| Compound | Space group | Case | Method | Remark | Result |
|---|---|---|---|---|---|
| ferroelectric LiNbO3 | R3c | Cu on Li's site | HSE06 | a further charge may be stable; this method missed its lab check | minimum stable charge q$_{min}$ 0.00 e |
| α-cristobalite SiO2(101) with 4.9 single silanols per nm² | - | surface O atom (bonded to Si, and to Hf of the adsorbate; 0.4 Å below the adsorbate-free surface's top heavy atom) beside the adsorbed product of the step O-Hf(C5H5)(NMe2)2* + NH3 → O-Hf(C5H5)(NH2)(NMe2)* + HNMe2 (earlier: HfCp(NMe2)3 binds at O-H and loses NMe2 as HNMe2), coverage 0.61 per nm² | r2SCAN on r2SCAN+rVV10 geometries | the product may have lower forms | ground-state Bader charge of O -1.47 e; final-state partial charge on O from Bader analysis, including the charge of the core hole -0.84 e |
| the Al adatom on Al/Ru-terminated Os2Al3-type Ru2Al3(110) | - | ideal cut | RPBE | the same calculation in r2SCAN missed its lab check on pure metals' adatoms; this ideal face wouldn't be stable in equilibrium; uses lower magnetic states in which it wasn't relaxed | diffusion barrier E$_m$ along [$\bar{1}$10] 0.99 eV |
| the aqueous cleavage of the Ga-O bond of Ga(OH)2(H2O)-OSn(OH)3 (a cluster model of an oxide of In, Ga, Zn or Sn, such as IGZO or ITO) by oxalic acid | - | 3 further explicit waters, etchant at 1 mol/L, a path on which the metal first binds the new group | ωB97M-V/C-PCM//B3LYP-D4 | this method missed its lab check; the change with temperature is unreliable; the metal has fewer neighbors than in many solids, so may react far more easily than its film; the metal may hold too few waters; ωB97M-V's barriers on metals are below measured ones; forms with a further bridge, which can be much lower, were left out | log10 of the Eyring rate constant per bond (s⁻¹) at 80 °C and 1 M etchant 3.6 |
| otherwise adsorbate-free Si(001) 2×1 surface with one Ga atom in the subsurface directly under the adsorption site | - | reaction H* + H* → H2(g) (recombinative desorption) at the two atoms of one dimer (Si-H and Si-H), 2.36 nm² cell | rev-vdW-DF2//r2SCAN+rVV10 | r2SCAN+rVV10 missed its lab check on barriers | forward reaction barrier, E$_a$,fwd 2.36 eV; ΔE‡_rev (adsorbed products) 0.65 eV |
| the gas-phase reaction Ti(OH)(OMe)3 → Ti(OH)(OMe)2 + OMe | - | - | CCSD(T)//PBE0-D3(BJ) | not checked against measurements | bond dissociation energy at 298 K (as an enthalpy) 398.8 kJ mol⁻¹ |
| tetragonal (P42/nmc) Hf0.5Zr0.5O2 with Lu on 12.5% of the cation sites and Nb on 12.5% of the cation sites | - | stress-free, one quasi-random Hf12Zr12Lu4Nb4O64 cell | PBEsol | not checked against measurements | minimum pseudocubic lattice parameter 5.072 angstrom; intermediate pseudocubic lattice constant 5.088 angstrom; longest pseudocubic lattice parameter 5.167 angstrom |
| free-standing (101) slab of polar orthorhombic (Pca21) HfO$_2$ with 8 cation layers | - | polar axis c, with 3 HF taken up on each face per 36 Å² cell | LDA on r2SCAN+rVV10 geometries | not checked against measurements | energy of the parent bulk crystal relative to the bulk monoclinic (P21/c) phase 48.6 meV per cation |
| zinc(II) oxide | - | Zn vacancy neighboring a F dopant on an O site, in its lowest form at each charge | HSEsol | not checked against measurements | relaxation volume ΔV$_{rel}$ of the +1 charge state, Fermi energy at the valence band edge 7.1 Å^3; relaxation volume at charge +1, Fermi level at the bottom of the conduction band 9.4 Å^3; change in formation energy per unit tensile biaxial strain in the (001) plane for charge state +1 with the Fermi level at the valence band maximum -103 meV/%; lowest slope of formation energy vs. tensile strain among defect orientations, uniaxial stress along [100], charge +1, Fermi level at the valence band maximum -32 meV/%; max. dE_f/dε over orientations (uniaxial stress ∥ [100], tensile ε > 0, q = +1, E$_F$ = E$_{VBM}$) -22 meV/% |
| Ti(OiPr)4 adsorbed on TiN(111), with a full layer of NH in the places of the next N | - | coverage 0.68 per nm², intact | r2SCAN+rVV10 | an idealized termination | d$_{min}$(H···O) for N-H···O hydrogen bonds donated by the surface 2.14 angstrom; largest change in Ti-O bond length on adsorption 0.013 angstrom |
| TiI4* + AlCl3* -> AlCl3I* + TiI3* on Al-terminated Al3Ti (110) | - | - | RPBE//rev-vdW-DF2 | the program warned about an electronic state; only an estimate, as no saddle converged | activation energy relative to the separately adsorbed reactants 1.61 eV |
| gas-phase reaction HfI4 + SiH3OSiOSiH3 → Hf(SiI(OSiH3)2)I3 | - | second reactant: a molecular model of a twofold Si, which is a silylene; surface modeled: silica | collision-limit rate theory on PW6B95-D3(BJ)//ωB97X-D3(BJ) | not checked against measurements; no saddle was found, and the real rate may be far lower; the new group bends back onto the metal, which a surface may not allow; one step's saddle wasn't found in DFT; the bond is only partly broken in the product | upper-bound log₁₀[k$_∞$(100 °C)/(cm³ molec⁻¹ s⁻¹)] -9.7; upper-bound log₁₀[k$_∞$(200 °C)/(cm³ molec⁻¹ s⁻¹)] -9.6; upper-bound log₁₀[k$_∞$(300 °C)/(cm³ molec⁻¹ s⁻¹)] -9.6; upper-bound log₁₀[k$_∞$(400 °C)/(cm³ molec⁻¹ s⁻¹)] -9.9 |
| the reaction NH3* → NH2* + H* on Mo(110) precovered with 1.7 PhEt per nm² | - | 1.75 nm² cell, PhEt: ethylbenzene | harmonic transition-state theory on optB88-vdW//rev-vdW-DF2 | the same calculation in rev-vdW-DF2 missed its lab check on clean surfaces' barriers; the search may have missed a lower arrangement of the layer; any barrier to entering the layer is left out | log₁₀ of the reaction probability per gas-surface collision at 300 °C, without blocking by the layer -1.2 |
| gaseous Sn(tBu) | - | name: (tert-butyl)tin | ωB97X-D3(BJ) | - | stockholder (Hirshfeld) charge on Sn 0.15 e; Hirshfeld partial charge of the t-Bu group -0.15 e; integrated spin density on the Sn atom (Hirshfeld partitioning) 0.91; Hirshfeld spin population on the tert-butyl ligand 0.09 |
| amorphous In-Ga-Zn oxide (In:Ga:Zn = 1:4:1) | - | O atom (bonded to 2 Ga and 1 Zn; 2.86 Å from the defect) at an O vacancy (charge +2; the missing O was bonded to 1 In and 2 Ga; nearest metals Ga at 2.6 Å, In at 2.7 Å, Ga at 3.1 Å, Ga at 3.3 Å and Zn at 3.4 Å) | HSE06 on r2SCAN geometries | such values missed their lab check; a learned potential made the glass; includes a lasting rearrangement of the glass | C_Q (e²qQ/h) of ¹⁷O 6.92 MHz |
| wurtzite Al$_{0.83}$Sc$_{0.17}$N with charge-compensating vacancies on 4.17% of cation sites and 4.17% of N sites | - | stress-free, one quasi-random Al38Sc8N46 cell | r2SCAN+rVV10 | - | cell volume per cation 21.98 Å^3; c/a lattice parameter ratio 1.546; average internal structural parameter u 0.4032 |
| free pair of neutral boron and krypton atoms | - | lowest electronic state found, head-on collision, by centre-of-mass energy | scalar-relativistic MP2 | not checked against measurements | minimum approach distance at an energy of 1 eV 2.083 angstrom; minimum approach distance at an energy of 3 eV 1.699 angstrom; minimum approach distance at an energy of 10 eV 1.358 angstrom; minimum approach distance at an energy of 30 eV 1.093 angstrom; minimum approach distance at an energy of 100 eV 0.810 angstrom; minimum approach distance at an energy of 300 eV 0.564 angstrom |
| atomic Lu adsorbed on the Al-terminated (111) surface of Al$_2$Lu (Strukturbericht C15) | - | ideal cut, lowest-energy termination | PBEsol + transition-state theory with r2SCAN vibrations | the same calculation in r2SCAN missed its lab check on pure metals' adatoms | log₁₀(D$_d$ / cm² s⁻¹) at 300 °C -17.5; log10 of the surface mass-transport diffusivity δD (cm³/s) at 100 °C, stoichiometric crystal -39.9; log10 of the surface mass-transport diffusivity δD (cm³/s) at 300 °C, stoichiometric crystal -29.4; log10 of the surface mass-transport diffusivity δD (cm³/s) at 400 °C, stoichiometric crystal -26.5 |
| amorphous-phase HfSiO$_4$ | - | reaction Hf-O + NH3 → Hf-NH2 + H-O of one molecule with one Hf-O bond, at one 2.11 Å bond picked as typical, with the attacked Hf bonded to 6 O, and the leaving O to 1 Si and 2 Hf at angles of 92° and 135° to the bond | r2SCAN on r2SCAN+rVV10 geometries | barely checked against measurements; a learned potential made the glass; other bonds change too; probably about 0.2 eV too low, to judge by coupled cluster on molecules; the search is unsure in glasses with a metal; the attacked bond doesn't fully break | TS energy (relative to the isolated molecule and bare glass) 1.83 eV; energy barrier relative to the most stable pre-reaction complex at the bond 1.93 eV |
| Si(100)-(2×1):H,OH (one of each per dimer, OH at the same end of every dimer in a row) | - | band of the antisymmetric deformation of CH3 bonded to N (mixed with the antisymmetric deformation of CH3 bonded to C; the lower in wavenumber of 2 such; 3 modes per cell) at the reacting site after the step O-H* + Hf(NEtMe)4 → O-Hf(NEtMe)3* + HNEtMe, 1.2 nm² cell | r2SCAN+rVV10 | the product may have lower forms | harmonic vibrational frequency of the band's lowest mode 1431 cm^-1; maximum harmonic wavenumber among the band's modes 1462 cm^-1 |
| InGaZnO$_4$ with an amorphous structure | - | O atom (bonded to 2 Ga and 1 Zn; 2.71 Å from the defect) at an O vacancy (charge 0; the missing O was bonded to 1 Ga and 3 Zn; nearest metals Ga at 1.5 Å, Zn at 1.5 Å, Zn at 2.6 Å, Zn at 2.7 Å and Ga at 3.6 Å) | r2SCAN | such values missed their lab check; a learned potential made the glass | C_Q (e²qQ/h) of ¹⁷O 5.76 MHz; asymmetry η$_Q$ of the quadrupole coupling tensor 0.28 |
| Ir(111)-(2×2)-O (θ = 1/4, fcc sites) | - | surface Ir atom (bonded to 9 Ir, and to Al of the adsorbate; 1.2 Å below the adsorbate-free surface's top heavy atom) beside reacted AlMe2(OiPr) (split into C4H10AlO (on Ir and O) and CH3 (on O)), coverage 0.98 per nm² | PBEsol ΔSCF on r2SCAN+rVV10 geometries | its lab check passed, but had no case like this; other products may be lower | Ir 4f7/2 core-level binding energy relative to E$_F$ (calibrated against one experimental peak) 60.12 eV; XPS chemical shift of Ir 4f7/2 from the substrate component -0.69 eV |
| free pair of neutral titanium and iron atoms | - | lowest electronic state found, relative to the separate atoms | scalar-relativistic PBE0 | not checked against measurements | interaction energy at a separation of 0.5 Å 1045.2 eV; interaction energy at a separation of 0.6 Å 528.5 eV; interaction energy at a separation of 0.7 Å 276.8 eV; interaction energy at a separation of 0.8 Å 151.8 eV; interaction energy at a separation of 0.9 Å 85.79 eV; interaction energy at a separation of 1 Å 48.24 eV |
| tetragonal moly disilicide | I4/mmm | C11b structure, in shear on (110) along [1-11], other stresses relaxed | RPBE | - | shear stress based on instantaneous area at a shear strain γ of 21% 26.4 GPa; shear stress based on instantaneous area at a shear strain γ of 24.5% 27.3 GPa; shear stress based on instantaneous area at a shear strain γ of 28% 26.8 GPa; shear stress based on instantaneous area at a shear strain γ of 31.5% 24.9 GPa |
| β-Si$_3$N$_4$(0001) with 6.0 OH and 6.0 NH per nm², in which F has replaced 6.0 OH per nm² | - | removal of one surface atom as SiF4(g), 1.50 nm² cell | RPBE//r2SCAN+rVV10 | not checked against measurements; an upper bound; the starting surface has a lower form | energy required for removal at the least strongly held site found, any ligands being taken from the surface 6.67 eV |
| transition state in the aqueous cleavage of the Si-Si bond of SiH3-SiH3 (a cluster model of silicon) by H3PO4 | - | 3 further explicit waters, etchant at 1 mol/L, direct path with no adduct; at this point: Si-O forms, Si-Si breaks and 2 H transfers | B3LYP-D4/C-PCM | - | interatomic distance r(Si-Si) for the bond to the departing group 3.128 angstrom; imaginary frequency magnitude 177 cm^-1; d(Si–O) of the forming bond 1.735 angstrom; attack angle relative to the bond to the leaving group 173 deg |
| amorphous-phase Al$_2$O$_3$ | - | one He atom, at one cell's lowest site, centred 2.59 Å from the nearest atom of the undisturbed glass, closest contact He to O 2.63 Å | rev-vdW-DF2 on r2SCAN+rVV10 geometries | not checked against measurements; a learned potential made the glass | insertion energy (from the gas phase, negative when bound) 0.08 eV |
| gaseous GeMe(OMe)3⁺ | - | doublet, cation of: trimethoxy(methyl)germane | ωB97X-D3(BJ) | - | center–ligand internuclear distance R(Ge–C) 1.903 angstrom; shortest Ge–O bond length (central atom to ligand) 1.723 angstrom; max. central atom-ligand distance d(Ge-O) 2.018 angstrom; C-Ge-O bond angle (min.) 101 deg; widest C–Ge–O angle 124 deg; smallest angle between two Ge–O bonds at the same Ge atom 95 deg |
| gaseous BCl3(NH3) | - | name: amminetrichloroboron | PBE0-D3(BJ)//ωB97X-D3(BJ) | not checked against measurements; the ion is at best metastable | vertical detachment energy of the anion (weakly bound fragments) 2.08 eV |
| wurtzite-structure GaN with an overall cation-site Sc fraction of 25% and the dopants placed only in every other basal plane | - | stress-free, Ga36Sc12N48 cell, uniform polarization reversal through the layered hexagonal structure | r2SCAN+rVV10 | - | half the switched polarization along c 122.1 μC/cm2; mean anion shift relative to the cation sublattice 1.233 angstrom; Z* of an anion averaged over its travel -2.97 e |
| Ti-site Cu in amorphous Ti$_{42}$C$_{17}$N$_{41}$ | - | mean over sites | RPBE on r2SCAN geometries | not checked against measurements; a learned potential made the glass; some hops end in hardly any well; sites were chosen for an easy hop of the host's atom | migration barrier into a neighboring Ti vacancy 0.59 eV |
| free pair of neutral silicon and arsenic atoms | - | lowest electronic state found, relative to the separate atoms | scalar-relativistic Hartree-Fock | not checked against measurements | interaction energy at a separation of 1.8 Å 0.723 eV; interaction energy at a separation of 2 Å -0.804 eV |